Computed values

Within r²SCAN, a neutral Li vacancy in a sheet of LiSnBr₃ (20-atom cell) is found to have a calculated largest gap near EF of 2.127 eV and a calculated HOMO-LUMO gap of 0.086 eV.
Within r2SCAN+SOC, a neutral Zn-on-Zr antisite in ZrAuZn4 in P6/mmm (36-atom cell, from the pure elements) (remark: doubtful: it includes the strain energy of another functional's geometry) is found to have a defect formation enthalpy ΔHf of 2.13 eV.
A neutral W vacancy (next to 4 Mo and 4 W) in W5Mo2 in R-3m (28-atom cell, W-rich) was studied in r²SCAN, where its defect formation enthalpy ΔHf equals 3.51 eV.
Within r²SCAN, an O-for-N substitution (site 3 of 3) in Hf₅NbN₆ in P6̄m2 (1 in 24) is found to have an a-axis lattice constant of 3.109 Å, a length of lattice vector c of 16.43 Å, an average bond length at the dopant site (6 nearest neighbors) of 2.307 Å and an atomic volume change ΔΩ/Ω0 of 0.145 %.
Within HSE06, BaLa₂Pt(112̄0) in R3̄m (8.4 Å film) (remark: doubtful: it includes the strain energy of another functional's geometry) is found to have a surface energy per unit area of 0.66 J/m².
The (010) surface of RuRh2Pt6 in C2/m (5.8 Å film) was studied in r²SCAN, where its mean density of states in a window of roughly ±0.2 eV centred on EF equals 1.682 states/eV per atom.
CoAgCu₆ in P4/mmm was studied in PBEsol+DMFT, where its largest screened d-shell local moment in the paramagnetic phase equals 1.175 μ_B and its max. d-shell μ_inst equals 1.649 μ_B.
Within r²SCAN, GaAl₂PAs₂(0 0 1) in Immm (11.3 Å film) is found to have a calculated band-gap energy of 0.00 eV.